{"formula": "amorphous InGaZnO4 of low density (5.53 g/cm³)", "case": "O atom (bonded to 2 In and 1 Ga at 1.83 to 2.13 Å) (the lower in coupling of 2 such), defect-free, quenched sample 6", "xc": "HSE06 on r2SCAN geometries", "remark": "such values missed their lab check; a learned potential made the glass; the sign means little, as η is near 1", "quadrupole coupling C_Q of ¹⁷O [MHz]": 4.74}
{"formula": "amorphous In-Ga-Zn oxide (In:Ga:Zn = 3:1:2)", "case": "O atom (bonded to 4 In at 2.15 to 2.25 Å), defect-free, quenched sample 1", "xc": "r2SCAN with semicore states", "remark": "such values missed their lab check; a learned potential made the glass", "quadrupole coupling C_Q of ¹⁷O [MHz]": -2.87}
{"formula": "amorphous 2:1:1 indium-gallium-zinc oxide", "case": "O atom (bonded to 1 In, 1 Ga and 1 Zn; 3.04 Å from the defect) at an O vacancy holding two H (charge +2; as one H on metal and a hydroxyl; the missing O was bonded to 1 In, 1 Ga and 1 Zn; nearest metals Ga at 1.8 Å, Zn at 2.1 Å, In at 2.1 Å, Ga at 3.0 Å and Zn at 3.6 Å)", "xc": "DFT (r2SCAN)", "remark": "such values missed their lab check; a learned potential made the glass; includes a lasting rearrangement of the glass", "quadrupole coupling C_Q of ¹⁷O [MHz]": 4.48, "field-gradient asymmetry η": 0.20}
{"formula": "amorphous 3:1:1 indium-gallium-zinc oxide", "case": "O atom (bonded to 2 In and 1 Ga at 1.85 to 2.10 Å), undefected host, quenched structure no. 1", "xc": "DFT (r2SCAN)", "remark": "such values missed their lab check; a learned potential made the glass", "quadrupole coupling C_Q of ¹⁷O [MHz]": 4.51, "field-gradient asymmetry η": 0.33}
{"formula": "amorphous 1:1:2 indium-gallium-zinc oxide", "case": "O atom (bonded to 4 Zn at 1.89 to 2.10 Å), undefected host, quenched structure no. 6", "xc": "LAK on r2SCAN geometries", "remark": "such values missed their lab check; a learned potential made the glass", "quadrupole coupling C_Q of ¹⁷O [MHz]": -2.05}